Calculations on tetragonal calcium lanthanum silicide (Ca3LaSi8) (space group P-4m2) with r2SCAN yield a real relative permittivity (n² − k²) at 633 nm of -1.5 and an imaginary relative permittivity (2nk) at 633 nm of 15.

With r2SCAN, we obtain for hexagonal intermetallic CaMg3Pd2 (space group P6/mmm) a real relative permittivity (n² − k²) at 633 nm of -14 and an imaginary relative permittivity (2nk) at 633 nm of 6.6.

Calculations on orthorhombic lanthanum nickel germanide (LaNiGe3) (space group Cmmm) with r2SCAN yield a real relative permittivity (n² − k²) at 633 nm of 2.3 and an imaginary relative permittivity (2nk) at 633 nm of 20.

With r2SCAN, we obtain for Sc2ZrGa3 (space group Cmmm) a real relative permittivity (n² − k²) at 633 nm of -1.6 and an imaginary relative permittivity (2nk) at 633 nm of 26.

Calculations on tetragonal intermetallic CuIn2Ga8 (space group P4/mmm) with r2SCAN yield a real relative permittivity (n² − k²) at 633 nm of -39 and an imaginary relative permittivity (2nk) at 633 nm of 23.

Calculations on orthorhombic intermetallic SrZnIn3 (space group Cmcm) with r2SCAN yield a real relative permittivity (n² − k²) at 633 nm of -2.7 and an imaginary relative permittivity (2nk) at 633 nm of 24.

Calculations on orthorhombic intermetallic Mg4In3Bi (space group Pmma) with r2SCAN yield a real relative permittivity (n² − k²) at 633 nm of -23 and an imaginary relative permittivity (2nk) at 633 nm of 20.

Calculations on Ti2Nb6Rh (space group C2/m) with r2SCAN yield a real relative permittivity (n² − k²) at 633 nm of -9.1 and an imaginary relative permittivity (2nk) at 633 nm of 30.